HfTiCN [R3m, No. 160], neutral $\mathrm{v_{N}}$ defect (next to 3 Hf and 3 Ti), 32-atom cell, from the pure elements | DFT (PBEsol) | defect formation energy 3.19 eV
Nb4VS8 [P63/mmc], neutral S vacancy (4-fold site), 26-atom cell, from the pure elements | DFT (PBEsol) | defect formation energy 3.88 eV
SnZrBa$_{2}$O$_{6}$ [Fm$\bar{3}$m, No. 225], neutral $\mathrm{Sn_{Zr}}$ defect, 40-atom cell, from the pure elements | DFT (PBEsol) | defect formation energy 5.60 eV
ordered PbSe$_{0.5}$Te$_{0.5}$ [R$\bar{3}$m, No. 166], neutral $\mathrm{Te_{i}}$ defect, 28-atom cell, from the pure elements | DFT (PBE) (remark: doubtful: it includes the strain energy of another functional's geometry) | defect formation energy 2.66 eV
galena (PbS) [Fm-3m], neutral S vacancy, 32-atom cell, Pb-rich | DFT (PBE) (remark: doubtful: it includes the strain energy of another functional's geometry) | defect formation energy 0.88 eV
Pb$_{6}$S$_{5}$Se [P$\bar{3}$m1, No. 164], neutral $\mathrm{Se_{S}}$ defect (site 2 of 3), 36-atom cell, from the pure elements | PET-OMAD-S (machine-learned potential) | defect formation energy 0.07 eV
Cr$_{2}$WP$_{3}$ [P$\bar{6}$m2, No. 187], neutral $\mathrm{v_{P}}$ defect (next to 6 Cr), 24-atom cell, from the pure elements | PET-OMat-S (machine-learned potential) | defect formation energy 2.54 eV
willemite-II trisilicon tetranitride [I$\bar{4}$3d, No. 220], neutral $\mathrm{v_{N}}$ defect, 28-atom cell, N-rich | DFT (PBE) (remark: doubtful: it includes the strain energy of another functional's geometry) | defect formation energy 4.95 eV
thortveitite-type YPS, neutral $\mathrm{v_{Si}}$ defect, 33-atom cell, from the pure elements | DFT (PBEsol) | defect formation energy 14.32 eV
InGaTe2, neutral Te vacancy (next to 3 Ga) in a sheet, 36-atom cell, from the pure elements | PET-OMat-S+D3(BJ) (machine-learned potential) | defect formation energy 2.57 eV
Au4In7Sb [Amm2], neutral In vacancy (site 2 of 5), 24-atom cell, from the pure elements | MACE-MPA-0 (machine-learned potential) | defect formation energy 0.67 eV
InGa3Te2Se2 [P3m1], neutral Te vacancy (next to 3 Ga), 32-atom cell, from the pure elements | PBE+D3(BJ) | defect formation energy 2.45 eV
tungsten digermanide (WGe$_{2}$) [I4/mmm, No. 139], neutral $\mathrm{v_{W}}$ defect, 27-atom cell, W-rich | PET-OMat-S (machine-learned potential) | defect formation energy 1.55 eV
ordered Sc$_{0.875}$In$_{0.125}$N [C2/m, No. 12], neutral $\mathrm{Li_{i}}$ defect, 32-atom cell, from the pure elements | DFT (r2SCAN) (remark: doubtful: it includes the strain energy of another functional's geometry) | defect formation energy 2.73 eV
WTaSe$_{4}$, neutral $\mathrm{v_{W}}$ defect in a sheet, 36-atom cell, from the pure elements | DFT (r2SCAN) | defect formation energy 4.09 eV
ZrCuSiAs [P4/nmm], neutral As interstitial, 32-atom cell, from the pure elements | DFT (PBEsol) | defect formation energy 3.59 eV
graphite (carbon) [P6$_{3}$/mmc, No. 194], neutral $\mathrm{H_{i}}$ defect, 36-atom cell, from the pure elements | DFT (r2SCAN) (remark: doubtful: it includes the strain energy of another functional's geometry) | defect formation energy 1.45 eV
WNbSi$_{4}$ [Cmmm, No. 65], neutral $\mathrm{Nb_{W}}$ defect, 36-atom cell, from the pure elements | DFT (r2SCAN) | defect formation energy -0.32 eV
ordered Ge$_{0.5}$Si$_{2.5}$N$_{4}$ [I$\bar{4}$, No. 82], neutral $\mathrm{H_{i}}$ defect, 28-atom cell, from the pure elements | DFT (PBE) | defect formation energy 2.74 eV
Hf5CN4 [I4/m], neutral N interstitial, 30-atom cell, from the pure elements | PW91 (remark: doubtful: it includes the strain energy of another functional's geometry) | defect formation energy 2.57 eV
rock-salt HfN [Fm-3m], neutral N vacancy, 32-atom cell, N-rich | DFT (r2SCAN) (remark: doubtful: it includes the strain energy of another functional's geometry) | defect formation energy 3.52 eV
Mo$_{2}$W$_{5}$Ta [Pm, No. 6], neutral $\mathrm{v_{W}}$ defect (next to 2 Mo, 2 Ta and 4 W), 32-atom cell, from the pure elements | DFT (PBEsol) | defect formation energy 4.04 eV
ordered Ta$_{0.5}$Nb$_{0.5}$N [Pmm2, No. 25], neutral $\mathrm{Nb_{Ta}}$ defect (site 2 of 2), 24-atom cell, from the pure elements | DFT (r2SCAN) (remark: doubtful: it includes the strain energy of another functional's geometry) | defect formation energy -0.06 eV
PtZrSn$_{2}$S$_{4}$Se$_{4}$, neutral $\mathrm{Sn_{Se}}$ defect (next to 1 Pt and 2 Sn) in a sheet, 36-atom cell, from the pure elements | PET-OMAD-S+D3(BJ) (machine-learned potential) | defect formation energy 1.08 eV